{"compound": "IrZn₄", "space_group": "No. 15", "method": "the learned potential PET-MAD, at its own relaxed structure and not DFT's", "volume in a learned potential, at its own relaxed structure [Å³ per atom]": 13.79, "formation energy in a learned potential, at its own relaxed structures [eV per atom]": -0.275, "energy above rivals in a learned potential, at its own relaxed structures [meV per atom]": 4}
{"compound": "CoGe", "space_group": "Pnma", "method": "the learned potential PET-OMATPES, at its own relaxed structure and not DFT's", "volume in a learned potential, at its own relaxed structure [Å³ per atom]": 12.84, "formation energy in a learned potential, at its own relaxed structures [eV per atom]": -0.105, "energy above rivals in a learned potential, at its own relaxed structures [meV per atom]": -52}
{"compound": "Cu₄P", "space_group": "No. 65", "method": "the learned potential PET-MAD, at its own relaxed structure and not DFT's", "volume in a learned potential, at its own relaxed structure [Å³ per atom]": 12.67, "formation energy in a learned potential, at its own relaxed structures [eV per atom]": -0.008, "energy above rivals in a learned potential, at its own relaxed structures [meV per atom]": 54}
{"compound": "La₃Co", "space_group": "No. 139", "method": "the learned potential PET-OMATPES, at its own relaxed structure and not DFT's", "volume in a learned potential, at its own relaxed structure [Å³ per atom]": 31.79, "formation energy in a learned potential, at its own relaxed structures [eV per atom]": 0.037, "energy above rivals in a learned potential, at its own relaxed structures [meV per atom]": 106}